DFT results

Compound & System & Theory & Remark & Result \\
\hline
amorphous oxide with a metal composition of In:Ga:Zn = 2:1:1 & In atom (with a share of the trapped electrons; neighbours O at 2.12, 2.20, 2.27, 2.31 and 2.48 Å; nearest metal In at 2.91 Å; 4.33 Å from the defect) at interstitial H (charge -1; as a hydroxyl; nearest metals Zn at 2.1 Å, Zn at 2.3 Å, Ga at 2.3 Å, In at 2.7 Å and In at 3.0 Å) & r²SCAN ΔSCF & not checked against measurements; a learned potential made the glass; it may ionize in a larger cell; metals trap two of the electrons, and in HSE06 such forms are almost never as stable as charge +1; without the cell's charged background, about 0.2 eV higher per unit of positive charge & In 3d chemical shift in binding energy, referenced to the average of all In sites in the defect-free film -0.96 eV \\
amorphous oxide with a metal composition of In:Ga:Zn = 4:2:3 & In atom (with a share of the trapped electrons; neighbours O at 2.06, 2.09 and 2.24 Å; nearest metal Ga at 2.66 Å; 3.84 Å from the defect) at an O vacancy holding one H (charge -1; as H on metal; the missing O was bonded to 2 In and 1 Ga; nearest metals Ga at 1.7 Å, In at 2.1 Å, Zn at 2.7 Å, In at 3.4 Å and Zn at 3.5 Å) & LAK ΔSCF on r²SCAN geometries & not checked against measurements; a learned potential made the glass; it may ionize in a larger cell; metals trap two of the electrons, and in HSE06 such forms are almost never as stable as charge +1; includes a lasting rearrangement of the glass; without the cell's charged background, about 0.2 eV higher per unit of positive charge & In 3d chemical shift in binding energy, referenced to the average of all In sites in the defect-free film -0.61 eV \\
low-density amorphous InGaZnO4 (4.75 g/cm³) & In atom (with a share of the trapped electrons; neighbours O at 2.12, 2.18 and 2.30 Å; nearest metal Ga at 3.04 Å; 1.62 Å from the defect) at an O vacancy (charge 0; the missing O was bonded to 3 In and 1 Ga; nearest metals In at 1.6 Å, In at 2.2 Å, In at 2.5 Å, Ga at 2.6 Å and Zn at 3.4 Å) & r²SCAN ΔSCF & not checked against measurements; a learned potential made the glass & In 3d chemical shift in binding energy, referenced to the average of all In sites in the defect-free film -0.58 eV \\
amorphous oxide with a metal composition of In:Ga:Zn = 10:1:1 & In atom (neighbours O at 2.13, 2.15, 2.16 and 2.17 Å; H at 1.82 Å; nearest metal In at 3.17 Å; 1.82 Å from the defect) at an O vacancy holding one H (charge -1; as H on metal; the missing O was bonded to 3 In; nearest metals In at 2.1 Å, In at 2.2 Å, In at 2.3 Å, In at 2.6 Å and In at 3.6 Å) & HSE06 ΔSCF on r²SCAN geometries & not checked against measurements; a learned potential made the glass; it may ionize in a larger cell; metals trap two of the electrons, and in HSE06 such forms are almost never as stable as charge +1; without the cell's charged background, about 0.2 eV higher per unit of positive charge & In 3d chemical shift in binding energy, referenced to the average of all In sites in the defect-free film 0.37 eV \\
a-SiO2/a-InGaZnO4 stack (model 2) & In atom (bonded to 5 O at 2.03 to 2.34 Å; 2.4 Å from the defect's centre; 1.4 Å into the amorphous InGaZnO4 from the interface) at an O vacancy (charge +2; 0.4 Å into the amorphous SiO2 from the interface) in a stack & r²SCAN ΔSCF on HSE06 geometries & atoms' shifts narrowly missed their lab check; one small model of the interface; includes a wider rearrangement of the stack; a final state kept from drawing electrons into an empty level & In 3d CLS vs. the same atom with the defect absent 1.02 eV \\
amorphous In-Ga-Zn oxide (In:Ga:Zn = 4:1:1) & In atom (neighbours O at 2.05, 2.09, 2.14 and 2.20 Å; H at 1.85 Å; nearest metal In at 3.08 Å; 1.85 Å from the defect) at interstitial H (charge -1; as H on metal; nearest metals In at 1.9 Å, In at 2.1 Å, In at 2.9 Å, In at 3.0 Å and Zn at 3.4 Å) & LAK ΔSCF on r²SCAN geometries & not checked against measurements; a learned potential made the glass; usually not the lowest form at this charge; without the cell's charged background, about 0.2 eV higher per unit of positive charge & In 3d chemical shift in binding energy, referenced to the average of all In sites in the defect-free film -0.09 eV \\
In2O3 in the amorphous state & In atom (with a share of the trapped electrons; neighbours O at 2.16, 2.17, 2.26 and 2.28 Å; nearest metal In at 2.93 Å; 3.53 Å from the defect) at interstitial H (charge -1; as a hydroxyl; nearest metals In at 2.6 Å, In at 2.7 Å, In at 3.0 Å, In at 3.2 Å and In at 3.2 Å) & HSE06 ΔSCF on r²SCAN geometries & not checked against measurements; a learned potential made the glass; it may ionize in a larger cell; metals trap two of the electrons, and in HSE06 such forms are almost never as stable as charge +1; includes a lasting rearrangement of the glass; without the cell's charged background, about 0.2 eV higher per unit of positive charge & In 3d chemical shift in binding energy, referenced to the average of all In sites in the defect-free film -0.28 eV \\
amorphous oxide with a metal composition of In:Ga:Zn = 5:1:3 & In atom (neighbours O at 2.11, 2.14, 2.21, 2.25 and 2.27 Å; H at 2.00 Å; nearest metal Ga at 3.19 Å; 2.0 Å from the defect) at interstitial H (charge -1; as H on metal; nearest metals In at 2.0 Å, In at 2.1 Å, In at 2.3 Å, Zn at 2.8 Å and Ga at 3.4 Å) & r²SCAN ΔSCF & not checked against measurements; a learned potential made the glass; usually not the lowest form at this charge; without the cell's charged background, about 0.2 eV higher per unit of positive charge & In 3d chemical shift in binding energy, referenced to the average of all In sites in the defect-free film 0.00 eV \\
Al2O3 on As-terminated In0.5Ga0.5As(001) & In atom (bonded to 3 As at 2.55 to 2.56 Å; 4.2 Å from the defect's centre; 5.7 Å into the In0.5Ga0.5As from the interface) at O on As's site with added H (charge +2; 3.0 Å into the In0.5Ga0.5As from the interface) in a stack & PBEsol ΔSCF on HSE06 geometries & atoms' shifts narrowly missed their lab check; one small model of the interface; the alloy is an ordered stand-in & In 3d CLS vs. the same atom with the defect absent 0.65 eV; In 3d core-level shift in the initial-state approximation, with respect to the same atom in the absence of the defect 0.72 eV; In 3d chemical shift due to final-state effects, relative to the same atom in the defect-free system -0.07 eV \\
amorphous oxide with a metal composition of In:Ga:Zn = 3:1:2 & In atom (neighbours O at 2.05, 2.15, 2.16 and 2.30 Å; H at 1.85 Å; nearest metal In at 3.22 Å; 1.85 Å from the defect) at an O vacancy holding two H (charge 0; as two H on metals; the missing O was bonded to 2 In, 1 Ga and 1 Zn; nearest metals In at 2.1 Å, In at 2.1 Å, Ga at 2.3 Å, Zn at 2.8 Å and Ga at 3.3 Å) & LAK ΔSCF on r²SCAN geometries & not checked against measurements; a learned potential made the glass; includes a lasting rearrangement of the glass & In 3d chemical shift in binding energy, referenced to the average of all In sites in the defect-free film 0.10 eV \\
amorphous In-Ga-Zn oxide (In:Ga:Zn = 1:1:2) & In atom (with a share of the trapped electrons; neighbours O at 2.20, 2.21, 2.31, 2.34 and 2.39 Å; nearest metal Zn at 2.95 Å; 2.98 Å from the defect) at interstitial H (charge -1; as a hydroxyl; nearest metals Zn at 2.4 Å, Zn at 2.4 Å, Zn at 2.5 Å, Ga at 2.8 Å and In at 3.0 Å) & HSE06 ΔSCF on r²SCAN geometries & not checked against measurements; a learned potential made the glass; it may ionize in a larger cell; metals trap two of the electrons, and in HSE06 such forms are almost never as stable as charge +1; without the cell's charged background, about 0.2 eV higher per unit of positive charge & In 3d chemical shift in binding energy, referenced to the average of all In sites in the defect-free film -0.38 eV \\
amorphous oxide with a metal composition of In:Ga:Zn = 3:1:1 & In atom (neighbours O at 2.12, 2.13, 2.14, 2.17, 2.28 and 2.32 Å; nearest metal In at 3.05 Å; 2.68 Å from the defect) at interstitial H (charge +1; as a hydroxyl; nearest metals In at 2.6 Å, Zn at 2.7 Å, In at 2.7 Å, Ga at 2.7 Å and In at 2.8 Å) & r²SCAN ΔSCF & not checked against measurements; a learned potential made the glass; without the cell's charged background, about 0.2 eV higher per unit of positive charge & In 3d chemical shift in binding energy, referenced to the average of all In sites in the defect-free film 0.25 eV \\